Q: What does r2SCAN+rVV10 give for RuGa2(111) (Fddd) covered by NiAs(10-10) (P6_3/mmc) (remark: this method failed a lab check: work of separation)?
A: The interface separation energy is 2.23 J m⁻².

Task: estimate the r2SCAN+rVV10 result for Ta2Se3(10-1) (P2_1/m) covered by WP2(010) (Cmc2_1).
Answer: interface separation energy 0.559 J m⁻², minimum distance across the interface d_min 2.79 Å and work function of WP2 minus that of Ta2Se3 0.314 eV